Simulation summary

[r2SCAN] Pt2SnS3 (P-3m1): shortest Pt–S distance = 2.37 Å, shortest Pt–Sn distance = 2.83 Å
[r2SCAN+U] monoclinic Mn3MgCuO8 (Cm): bulk modulus B = 133 GPa